Calculated properties

Within r²SCAN+rVV10 shifted to the HSE06 gap, Rb2CeCuCl8 (space group P-1) is found to have a long-wavelength limit of the optical refractive index n_∞ of 1.78, a high-frequency relative permittivity of 3.17, a real part of the complex refractive index at 589 nm of 1.87, an optical birefringence (λ → ∞) of 0.132, a 589 nm birefringence of 0.196 and an energy at which direct absorption first reaches 1 per micrometre of 2.65 eV.

K2VO2(PO4) (space group P21/c) was studied in r²SCAN shifted to the HSE06 gap, where its long-wavelength limit of the optical refractive index n_∞ equals 1.67, its high-frequency relative permittivity equals 2.78, its real part of the complex refractive index at 589 nm equals 1.69, its optical birefringence (λ → ∞) equals 0.054, its 589 nm birefringence equals 0.060 and its ν_d equals 35.

LiTlHgTe2 (space group C2/m) was studied in r²SCAN+rVV10 shifted to the HSE06 gap, where its long-wavelength limit of the optical refractive index n_∞ equals 3.30, its high-frequency relative permittivity equals 10.9, its real part of the complex refractive index at 589 nm equals 3.99, its optical birefringence (λ → ∞) equals 0.656, its 589 nm birefringence equals 1.038 and its energy at which direct absorption first reaches 1 per micrometre equals 1.53 eV.

Within r²SCAN+rVV10 shifted to the HSE06 gap, AgAuI2Cl2 (space group C2/c) is found to have a long-wavelength limit of the optical refractive index n_∞ of 2.86, a high-frequency relative permittivity of 8.18, a real part of the complex refractive index at 589 nm of 4.17, an optical birefringence (λ → ∞) of 0.696, a 589 nm birefringence of 2.146 and an energy at which direct absorption first reaches 1 per micrometre of 1.67 eV.

NH4CsCl2 (space group I41/amd) was studied in r²SCAN shifted to the HSE06 gap, where its long-wavelength limit of the optical refractive index n_∞ equals 1.55, its high-frequency relative permittivity equals 2.41, its real part of the complex refractive index at 589 nm equals 1.57, its optical birefringence (λ → ∞) equals 0.016, its 589 nm birefringence equals 0.017 and its ν_d equals 46.

BaCoO2 (space group P3121) was studied in r²SCAN+U shifted to the HSE06 gap, where its long-wavelength limit of the optical refractive index n_∞ equals 1.97, its high-frequency relative permittivity equals 3.90, its real part of the complex refractive index at 589 nm equals 2.03, its optical birefringence (λ → ∞) equals 0.001, its 589 nm birefringence equals 0.002 and its ν_d equals 21.

Within r²SCAN+rVV10 shifted to the HSE06 gap, C20H22N4O6 (space group P-1) is found to have a long-wavelength limit of the optical refractive index n_∞ of 1.83, a high-frequency relative permittivity of 3.33, a real part of the complex refractive index at 589 nm of 1.92, an optical birefringence (λ → ∞) of 0.356, a 589 nm birefringence of 0.476 and a ν_d of 10.

Na2PbNpO6 (space group P21/c) was studied in r²SCAN shifted to the HSE06 gap, where its long-wavelength limit of the optical refractive index n_∞ equals 2.15, its high-frequency relative permittivity equals 4.64, its real part of the complex refractive index at 589 nm equals 2.25, its optical birefringence (λ → ∞) equals 0.006, its 589 nm birefringence equals 0.004 and its ν_d equals 16.

C2H5KN3O3PS2 (space group P-1) was studied in r²SCAN+rVV10 shifted to the HSE06 gap, where its long-wavelength limit of the optical refractive index n_∞ equals 1.76, its high-frequency relative permittivity equals 3.11, its real part of the complex refractive index at 589 nm equals 1.80, its optical birefringence (λ → ∞) equals 0.111, its 589 nm birefringence equals 0.115 and its ν_d equals 32.

Within r²SCAN+U shifted to the HSE06 gap, Fe2(SO4)3 (space group P21/c) is found to have a long-wavelength limit of the optical refractive index n_∞ of 1.78, a high-frequency relative permittivity of 3.19, a real part of the complex refractive index at 589 nm of 1.84, an optical birefringence (λ → ∞) of 0.007, a 589 nm birefringence of 0.009 and a ν_d of 16. In the lab, Fe2(SO4)3 (P21/c) shows a refractive index of 1.818 (at 589 nm, greatest principal value, biaxial form).

Within r²SCAN+rVV10 shifted to the HSE06 gap, RbSbS2 (space group P-1) is found to have a long-wavelength limit of the optical refractive index n_∞ of 2.40, a high-frequency relative permittivity of 5.74, a real part of the complex refractive index at 589 nm of 2.61, an optical birefringence (λ → ∞) of 0.421, a 589 nm birefringence of 0.595 and an energy at which direct absorption first reaches 1 per micrometre of 2.78 eV.

KBa2AcO4 (space group P2/m) was studied in r²SCAN shifted to the HSE06 gap, where its long-wavelength limit of the optical refractive index n_∞ equals 1.90, its high-frequency relative permittivity equals 3.60, its real part of the complex refractive index at 589 nm equals 1.94, its optical birefringence (λ → ∞) equals 0.042, its 589 nm birefringence equals 0.049 and its ν_d equals 28.

Ag2Ga2TeS3 (space group C2) was studied in r²SCAN shifted to the HSE06 gap, where its long-wavelength limit of the optical refractive index n_∞ equals 2.59, its high-frequency relative permittivity equals 6.69, its real part of the complex refractive index at 589 nm equals 2.89, its optical birefringence (λ → ∞) equals 0.090, its 589 nm birefringence equals 0.122 and its energy at which direct absorption first reaches 1 per micrometre equals 2.06 eV.

Within r²SCAN shifted to the HSE06 gap, TlAlGeS3 (space group P21/m) is found to have a long-wavelength limit of the optical refractive index n_∞ of 2.89, a high-frequency relative permittivity of 8.38, a real part of the complex refractive index at 589 nm of 3.37, an optical birefringence (λ → ∞) of 0.274, a 589 nm birefringence of 0.927 and an energy at which direct absorption first reaches 1 per micrometre of 1.46 eV.

BaThAs2 (space group R-3m) was studied in r²SCAN+rVV10 shifted to the HSE06 gap, where its long-wavelength limit of the optical refractive index n_∞ equals 3.43, its high-frequency relative permittivity equals 11.7, its real part of the complex refractive index at 589 nm equals 3.33, its optical birefringence (λ → ∞) equals 0.189, its 589 nm birefringence equals 0.321 and its energy at which direct absorption first reaches 1 per micrometre equals 0.96 eV.

cotunnite (PbCl2) (space group Pnma) was studied in r²SCAN+rVV10 shifted to the HSE06 gap, where its long-wavelength limit of the optical refractive index n_∞ equals 2.20, its high-frequency relative permittivity equals 4.84, its real part of the complex refractive index at 589 nm equals 2.29, its optical birefringence (λ → ∞) equals 0.057, its 589 nm birefringence equals 0.065 and its ν_d equals 20. Measurements on it find a refractive index of 2.217 (293 K) and an electronic permittivity of 4.5 (square of refractive index).

TbTmS2Br2 (space group Pmm2) was studied in r²SCAN+rVV10 shifted to the HSE06 gap, where its long-wavelength limit of the optical refractive index n_∞ equals 2.12, its high-frequency relative permittivity equals 4.50, its real part of the complex refractive index at 589 nm equals 2.20, its optical birefringence (λ → ∞) equals 0.115, its 589 nm birefringence equals 0.151 and its ν_d equals 18.

NaLuFeO3 (space group Cmcm) was studied in r²SCAN+U shifted to the HSE06 gap, where its long-wavelength limit of the optical refractive index n_∞ equals 1.88, its high-frequency relative permittivity equals 3.54, its real part of the complex refractive index at 589 nm equals 1.96, its optical birefringence (λ → ∞) equals 0.096, its 589 nm birefringence equals 0.077 and its energy at which direct absorption first reaches 1 per micrometre equals 2.87 eV.

Within r²SCAN+U shifted to the HSE06 gap, SrLaMnNbO6 (space group Pc) is found to have a long-wavelength limit of the optical refractive index n_∞ of 2.12, a high-frequency relative permittivity of 4.51, a real part of the complex refractive index at 589 nm of 2.19, an optical birefringence (λ → ∞) of 0.020, a 589 nm birefringence of 0.021 and a ν_d of 22.

Cs2CdNp3S8 (space group Cm) was studied in r²SCAN+rVV10 shifted to the HSE06 gap, where its long-wavelength limit of the optical refractive index n_∞ equals 2.16, its high-frequency relative permittivity equals 4.69, its real part of the complex refractive index at 589 nm equals 2.33, its optical birefringence (λ → ∞) equals 0.232, its 589 nm birefringence equals 0.365 and its energy at which direct absorption first reaches 1 per micrometre equals 2.38 eV.

Within r²SCAN+U shifted to the HSE06 gap, BaSr2CoO5 (space group I4/mcm) is found to have a long-wavelength limit of the optical refractive index n_∞ of 2.14, a high-frequency relative permittivity of 4.58, a real part of the complex refractive index at 589 nm of 2.51, an optical birefringence (λ → ∞) of 0.166, a 589 nm birefringence of 0.333 and an energy at which direct absorption first reaches 1 per micrometre of 1.89 eV.

Within r²SCAN shifted to the HSE06 gap + SOC, HfRhBi (space group F-43m) is found to have a long-wavelength limit of the optical refractive index n_∞ of 4.15, a high-frequency relative permittivity of 17.2, a real part of the complex refractive index at 589 nm of 4.93, an energy at which direct absorption first reaches 1 per micrometre of 0.84 eV, a theoretical onset–gap separation (E_onset − E_gap) of 0.08 eV and an energy at which direct absorption first reaches 10 per micrometre of 1.81 eV.

Within r²SCAN shifted to the HSE06 gap, La2MnZrS6 (space group P21/c) is found to have a long-wavelength limit of the optical refractive index n_∞ of 2.69, a high-frequency relative permittivity of 7.21, a real part of the complex refractive index at 589 nm of 2.95, an optical birefringence (λ → ∞) of 0.086, a 589 nm birefringence of 0.141 and an energy at which direct absorption first reaches 1 per micrometre of 2.50 eV.

CaYAuTe3 (space group Cmcm) was studied in r²SCAN+rVV10 shifted to the HSE06 gap, where its long-wavelength limit of the optical refractive index n_∞ equals 3.12, its high-frequency relative permittivity equals 9.76, its real part of the complex refractive index at 589 nm equals 3.64, its optical birefringence (λ → ∞) equals 0.051, its 589 nm birefringence equals 0.324 and its energy at which direct absorption first reaches 1 per micrometre equals 1.46 eV.